Calculated properties

compound; symmetry; system; theory; mean distance to the nearest neighbour [Å]; distance between the film's outermost nuclei [Å]; shortest distance between two atoms [Å]
NiZrP2; P4/nmm; (100) surface, 3.6 Å film; DFT-r2SCAN; 2.289; 2.270; 2.122
Sc8FeCu2; C2/m; (110) surface, 4.5 Å film; DFT-r2SCAN; 2.479; 3.763; 2.370
AgBGeO4(1 0 0); I-4; slab thickness = 12.1 Å; DFT-r2SCAN; 1.626; 14.93; 1.325
TaNbP2; Pc; (010) surface, 4.7 Å film; DFT-r2SCAN; 2.487; 3.828; 2.435